| Crystal | Space group | System | Theory | Remark | Result |
|---|---|---|---|---|---|
| Ba2SrTi3O9 | P4mm | +1.6% biaxial strain in the (001) plane | rigid-ion Morse (force field) | doubtful | energy relative to the unstrained cell 4.262 meV/atom; mean in-plane stress, positive in tension 3.317 GPa |
| SnIn2CdSb4 | Cm | biaxial ε∥ = +0.75%, (001) plane | PET-OMAD-S (machine-learned potential) | - | energy relative to the unstrained cell 0.888 meV/atom; mean in-plane stress, positive in tension 0.530 GPa |
| Cu2NF | P-4m2 | -2.4% biaxial strain in the (001) plane, other dimensions held | DFT (PBE) | doubtful | energy relative to the unstrained cell 9.754 meV/atom |
| ordered Ga0.75Al0.25N | Cm | +2.4% [001] uniaxial strain | DFT (PBEsol) | - | energy relative to the unstrained cell 5.759 meV/atom; uniaxial stress, positive in tension 7.040 GPa |
| rock-salt InN | Fm-3m | biaxial ε∥ = -2.25%, (001) plane | MACE-MPA-0 (machine-learned potential) | - | energy relative to the unstrained cell 13.12 meV/atom; mean in-plane stress, positive in tension -7.631 GPa |
| ordered SnS0.5Se0.5 | Amm2 | biaxial ε∥ = -2%, (001) plane | rev-vdW-DF2 | - | energy relative to the unstrained cell 8.591 meV/atom; mean in-plane stress, positive in tension -2.726 GPa |
| Lu2ScInN4 | I-4m2 | -2.25% biaxial strain in the (110) plane | RPBE | - | energy relative to the unstrained cell 15.52 meV/atom; mean in-plane stress, positive in tension -8.669 GPa |
| MnNiCl4 | Cmmm | +1.5% shear strain between [001] and [010] | PET-OMat-S (machine-learned potential) | - | energy relative to the unstrained cell 0.305 meV/atom; shear stress 0.312 GPa |
| zinc-blende BP | F-43m | -4.5% biaxial strain in the (111) plane, other dimensions held | DFT (PBEsol) | - | energy relative to the unstrained cell 75.43 meV/atom; mean in-plane stress, positive in tension -25.41 GPa |
| Sn2GeSi | Pmm2 | +1% uniaxial strain along [001], other dimensions held | DFT (PBE) | - | energy relative to the unstrained cell 0.663 meV/atom; uniaxial stress, positive in tension 0.789 GPa |
| PtSnS3Se | P3m1 | biaxial ε∥ = -2.4%, (0001) plane | vdW-DF-C09 | - | energy relative to the unstrained cell 13.90 meV/atom; mean in-plane stress, positive in tension -4.501 GPa |
| ordered In0.25Ga0.75Te | P3m1 | -1% [1-100] uniaxial strain | PBE+D3(BJ) | - | energy relative to the unstrained cell 0.619 meV/atom; uniaxial stress, positive in tension -0.600 GPa |
| CaCu5-type Cu5Sr | - | (0001)-plane biaxial strain: +4.5%, cell clamped out of plane | PET-OMat-S (machine-learned potential) | - | energy relative to the unstrained cell 30.15 meV/atom; mean in-plane stress, positive in tension 6.060 GPa |
| InBNP | P3m1 | biaxial ε∥ = -0.8%, (0001) plane | PET-MAD-S 1.6+D3(BJ) (machine-learned potential) | - | energy relative to the unstrained cell 1.613 meV/atom; mean in-plane stress, positive in tension -2.465 GPa |
| HfNb2TiO8 | Cmm2 | +4.5% biaxial strain in the (010) plane | MACE-MPA-0 (machine-learned potential) | - | energy relative to the unstrained cell 54.98 meV/atom; mean in-plane stress, positive in tension 14.27 GPa |
| ReMoSe4 | - | atomically thin sheet, biaxially strained in plane by -0.75% | PET-OMat-S (machine-learned potential) | - | energy relative to the unstrained cell 0.963 meV/atom; mean in-plane stress, positive in tension -0.661 N/m |
| WSSe | - | sheet, +1.5% biaxial strain in its plane | DFT (PBEsol) | - | energy relative to the unstrained cell 6.457 meV/atom; mean in-plane stress, positive in tension 2.388 N/m |
| SnSSe | P3m1 | -2.4% biaxial strain in the (0001) plane | rev-vdW-DF2 | - | energy relative to the unstrained cell 11.93 meV/atom; mean in-plane stress, positive in tension -3.316 GPa |
| CdCu | Pm-3m | biaxial ε∥ = +1.5%, (001) plane | DFT (PBEsol) | doubtful | energy relative to the unstrained cell 1.684 meV/atom |
| CdSbSnBr | Pmmn | +1.5% [010] uniaxial strain | SevenNet-l3i5 (machine-learned potential) | - | energy relative to the unstrained cell 0.518 meV/atom; uniaxial stress, positive in tension 0.369 GPa |
| cadmoselite (CdSe) | - | biaxial ε∥ = -1.2%, (0001) plane | bond-order (force field) | - | energy relative to the unstrained cell 2.546 meV/atom; mean in-plane stress, positive in tension -1.279 GPa |
| ScInO3 | R32 | -3% biaxial strain in the (0001) plane | DFT (PBEsol) | - | energy relative to the unstrained cell 23.50 meV/atom; mean in-plane stress, positive in tension -10.16 GPa |
| Bi2SnTe4 | I-4m2 | +1% strain along the [001] axis, no transverse cell relaxation | DFT (PBE) | - | energy relative to the unstrained cell 0.816 meV/atom; uniaxial stress, positive in tension 0.750 GPa |
| Ruddlesden–Popper Ta2SrLi2O7 | I4/mmm | +3% [001] uniaxial strain | PET-OMAD-S+D3(BJ) (machine-learned potential) | - | energy relative to the unstrained cell 2.495 meV/atom; uniaxial stress, positive in tension 2.375 GPa |